Calculated properties

[PET-OMAD-S (machine-learned potential)] monoclinic Cs2CaCd2Se4 [C2/m], -3% biaxial strain parallel to (010), zero out-of-plane strain: energy relative to the unstrained structure = 10.49 meV atom⁻¹, average in-plane normal stress (+ tensile, − compressive) = -1.962 GPa